| formula | symmetry | theory | D(EF) [per eV per atom] |
|---|---|---|---|
| Ca3YTi4O12 | Pm | r2SCAN+U | 0.16 |
| Sc2CuSe | Cmcm | DFT (r2SCAN) | 0.53 |
| Sc4GaAsSe2 | P2/m | DFT (r2SCAN) | 0.24 |
| Ba5PN5 | C2/m | DFT (r2SCAN) | 0.21 |
| Ni3Pd2AuSe8 | R3m | DFT (r2SCAN) | 0.43 |
| Sc5TiAu6 | Immm | DFT (r2SCAN) | 0.68 |
| FeAuTe4 | C2/m | r2SCAN+rVV10 | 0.48 |
| YAg2 | Imma | DFT (r2SCAN) | 0.66 |